Simulation summary

Calculations on the reaction Ru(dmbd)(CO)3(g) + 17/2 O2(g) → Ru(s) + 6 CO2(g) + 3 CO(g) + 5 H2O(g) (dmbd: 2,3-dimethylbutadiene) with r²SCAN+rVV10//rev-vdW-DF2 (remark: this method missed its lab check, putting depositions too far uphill) yield an electronic reaction energy of -31.72 eV, a reaction free energy with each gas at 1 bar (200 °C) of -34.56 eV, a reaction free energy with each gas at 1 bar (300 °C) of -35.16 eV and a reaction free energy with each gas at 1 bar (400 °C) of -35.75 eV.
With rev-vdW-DF2, we obtain for the reaction Ni(EtCp)2(g) + 6 Al(CH3)2Cl(g) → NiAl3(s) + 3 Al(CH3)Cl2(g) + 23/7 cyclo[C(CHCH3)CHCHCHCH](g) + 131/14 H2(g) (remark: this method missed its lab check, putting depositions too far uphill) an electronic reaction energy of 4.94 eV, a reaction free energy with each gas at 1 bar (200 °C) of -0.50 eV, a reaction free energy with each gas at 1 bar (300 °C) of -1.31 eV and a reaction free energy with each gas at 1 bar (400 °C) of -2.15 eV.
With rev-vdW-DF2, we obtain for the reaction Ni(iPr-dad)2(g) + 2/3 Si3H8(g) → NiSi2(s) + 4 CH3C(CH2)NH2(g) + 2 C2H4(g) + 2/3 H2(g) (iPr-dad: 1,4-diisopropyl-1,4-diazabutadiene) (remark: this method missed its lab check, putting depositions too far uphill) an electronic reaction energy of 0.38 eV, a reaction free energy with each gas at 1 bar (200 °C) of -3.66 eV, a reaction free energy with each gas at 1 bar (300 °C) of -4.49 eV and a reaction free energy with each gas at 1 bar (400 °C) of -5.32 eV.
With RPBE//rev-vdW-DF2, we obtain for the reaction 6 Al(CH3CH(CH2)CH3)3(g) + 1/2 [ScI3]2(g) → Al3Sc(s) + 3 Al(CH3CH(CH2)CH3)2I(g) + 12 CH3C(CH2)CH3(g) + 6 H2(g) (remark: this method missed its lab check, putting depositions too far uphill) an electronic reaction energy of 5.28 eV, a reaction free energy with each gas at 1 bar (200 °C) of -6.69 eV, a reaction free energy with each gas at 1 bar (300 °C) of -8.82 eV and a reaction free energy with each gas at 1 bar (400 °C) of -10.96 eV.